Compound, Symmetry, Case, Theory, Bader charge of As (one atom 2.5 Å from the defect's centre) [e], Bader charge of As (one atom 2.6 Å from the defect's centre) [e], Bader charge of As (mean over 2 atoms 2.7 Å from the defect's centre) [e], Bader charge of Ga (mean over 3 atoms 3.8 Å from the defect's centre) [e], Bader charge of Ga (mean over 4 atoms 4.0 Å from the defect's centre) [e], Bader charge of Ga (one atom 4.3 Å from the defect's centre) [e]
zinc-blende gallium(III) arsenide, F4̄3m, "H at an interstitial site complexed with a Zn-for-Ga substitution, in the q = 0 charge state", r²SCAN, -0.23, -0.69, -0.69, 0.66, 0.67, 0.66